Simulation summary

We ran DFT (r2SCAN) on Sr2Pd4GeBi3 in P-4m2, #115 and found that its colour CIELAB (L*) is 75, its colour CIELAB (a*) is 11, its colour CIELAB (b*) is 23 and its colour CIELAB (C*) is 26.

We ran DFT (r2SCAN) on TiVW2 in F-43m, #216 and found that its colour CIELAB (L*) is 78, its colour CIELAB (a*) is 0.00, its colour CIELAB (b*) is 2 and its colour CIELAB (C*) is 2.

We ran DFT (r2SCAN) on PdAu2Ga4 in C2/m and found that its colour CIELAB (L*) is 85, its colour CIELAB (a*) is 3, its colour CIELAB (b*) is 3 and its colour CIELAB (C*) is 4.

When SrBiO3 in R-3, #148 is calculated with DFT (r2SCAN), the colour CIELAB (L*) is 46, the colour CIELAB (a*) is -7, the colour CIELAB (b*) is 0.00 and the colour CIELAB (C*) is 7.